According to PBE, MoSi2-type Ti2Zn (space group I4/mmm) has an electronic density of states near the Fermi level (within about 0.2 eV) of 0.982 states/eV per atom and an average Fermi velocity of 2.757 10⁵ m/s.